First-principles data

| Formula | Space group | Functional | Remark | Result |
|---|---|---|---|---|
| Ba3LaIrO6 | R-3c | r2SCAN | - | pressure derivative of the band gap 14.4 meV/GPa; calculated derivative of the band gap with respect to ln V -1.49 eV; calculated direct band gap deformation potential ∂Eg,dir/∂ln V -1.96 eV; hydrostatic bulk modulus 103 GPa |
| PbCN2 | Pnma, no. 62 | r²SCAN+rVV10 shifted to the HSE06 gap | - | refractive index along the a axis at 589 nm 2.97; refractive index for 589 nm light polarised parallel to the b-axis 2.19; real part of the refractive index for E ∥ c at 589 nm 2.34 |
| La3Al | Pm-3m | r2SCAN | - | cell volume per atom 31.0 Å3/atom |
| Cm3NbO7 | Cmcm, no. 63 | r²SCAN shifted to the HSE06 gap | - | absorption threshold for vertical transitions at α = 1 μm⁻¹ 3.77 eV; calculated absorption onset relative to the band gap 0.06 eV; absorption threshold for vertical transitions at α = 10 μm⁻¹ 4.33 eV; direct contribution to the absorption coefficient at 589 nm 0.00 per μm; ideal solar cell efficiency for a 0.5 μm thick absorber with direct absorption only 0.3 % |
| K2InBiO | P2_1/m, no. 11 | HSE06 | - | calculated bandgap energy 0.77 eV |
| Y4Ni4Al | C2/m, no. 12 | r2SCAN | - | volume-normalized absorption cross section of a small nanosphere in water (400–700 nm) 19 μm²/μm³; volume-normalized absorption cross section of a small nanosphere in water (700–1350 nm) 5.8 μm²/μm³ |
| BaCa2Ge3O9 | P-1, no. 2 | r2SCAN | - | C11 152 GPa; C12 51.2 GPa; C13 52.0 GPa; C22 124 GPa; C23 41.4 GPa; C33 158 GPa |
| Nb3Al3C | Fd-3m, no. 227 | r2SCAN | - | reflectivity (450 nm) 47 %; reflectivity (550 nm) 51 %; reflectivity (633 nm) 54 %; reflectivity (650 nm) 54 % |
| Ba2AuGa | R3m | r²SCAN+rVV10 | - | shortest Au–Ga bond length 2.67 Å; shortest Ba–Ga bond length 3.40 Å; shortest Ba–Au bond length 3.41 Å |
| BaCoTaO5 | C2/c, no. 15 | r²SCAN+U | - | energy above hull (E_hull) 82 meV atom⁻¹; crystallographic density Dx 6.58 g cm⁻³; formation enthalpy with spin-orbit coupling -2.636 eV per atom |
| CaCu8P4 | I4/m, no. 87 | r2SCAN | - | formation energy -0.27 eV per atom |
| La4AgGeO | Cmcm, no. 63 | r2SCAN | - | volume-normalized absorption cross section of a small nanosphere in water (400–700 nm) 22 μm²/μm³; volume-normalized absorption cross section of a small nanosphere in water (700–1350 nm) 6.0 μm²/μm³ |
| Na2Sc2RuO6 | C2/m, no. 12 | r²SCAN shifted to the HSE06 gap | - | calculated absorption onset relative to the band gap 0.05 eV; absorption threshold for vertical transitions at α = 10 μm⁻¹ 3.53 eV; direct contribution to the absorption coefficient at 589 nm 0.00 per μm; ideal solar cell efficiency for a 0.5 μm thick absorber with direct absorption only 7.1 % |
| Cs3(B12Cl12)I | R-3m, no. 166 | r2SCAN | - | electric field gradient Vzz at Cs -2.98 ×10²¹ V/m²; asymmetry parameter η of the Cs EFG tensor 0.13; unsigned quadrupole coupling constant (QCC) of Cs 0.247 MHz; max. NQR freq. (Cs) 0.053 MHz; electric field gradient Vzz at I -4.11 ×10²¹ V/m²; asymmetry parameter η of the I EFG tensor 0.00 |
| Gd4Ni13C4 | Cmmm, no. 65 | r2SCAN | - | C 2p orbital occupancy per atom 3.4; occupied C 2p band center relative to the Fermi level -5.49 eV |
| TiTa2B2 | P4/mbm | r2SCAN | - | elastic shear modulus 178 GPa; E-modulus 430 GPa; Poisson's ratio 0.21; crystallographic density Dx 11.8 g cm⁻³; hydrostatic bulk modulus 247 GPa; universal anisotropy index A^U 0.11 |
| BaCuPd2F8 | P-1, no. 2 | r²SCAN+U | - | largest sphere-integrated spin magnetic moment 0.78 Bohr magnetons |
| AgCuFeF6 | C2/c, no. 15 | r²SCAN+U shifted to the HSE06 gap | - | absorption threshold for vertical transitions at α = 1 μm⁻¹ 3.14 eV; calculated absorption onset relative to the band gap 0.00 eV; absorption threshold for vertical transitions at α = 10 μm⁻¹ 3.24 eV; direct contribution to the absorption coefficient at 589 nm 0.00 per μm; ideal solar cell efficiency for a 0.5 μm thick absorber with direct absorption only 2.9 % |
| Ti6FeTe2 | P-62m, no. 189 | r2SCAN | - | N(EF) including spin-orbit coupling 0.74 per eV per atom |
| NiSeCl | Pmmn, no. 59 | r²SCAN+rVV10 | - | C11 136 GPa; C12 24.1 GPa; C13 18.1 GPa; C22 107 GPa; C23 11.9 GPa; C33 38.2 GPa |
| Mg2Pd3Sn | R-3m, no. 166 | r2SCAN | - | volume-normalized absorption cross section of a small nanosphere in water (400–700 nm) 24 μm²/μm³; volume-normalized absorption cross section of a small nanosphere in water (700–1350 nm) 4.0 μm²/μm³ |
| Sc2Rh3Sn | P-3m1, no. 164 | r2SCAN | elastically unstable | C11 237 GPa; C12 137 GPa; C13 117 GPa; C33 259 GPa; C44 13.4 GPa; C14 -39.4 GPa |
| PdGa12Al6 | R-3, no. 148 | r2SCAN | - | plasma frequency 4.99 eV; root-mean-square Fermi velocity 7.45 ×10⁵ m/s; resistivity–mean free path product (ρλ) 15.6 ×10⁻¹⁶ Ω m²; ħω_p,min 4.75 eV; ωp,max 5.44 eV; resistivity scaling figure of merit ρλ for the best axis 13.4 ×10⁻¹⁶ Ω m² |
| C6H20BGaO | P-1, no. 2 | HSE06 | - | calculated bandgap energy 7.05 eV |